Simulation summary

Y8SiP3Se4 in R-3m by r2SCAN => reflectance at 450 nm 28 %, reflectance at 550 nm 25 %, reflectance at 633 nm 26 %, reflectance at 650 nm 26 %
KYHg2F8 in Pmmm by r2SCAN => volume 15 Å3/atom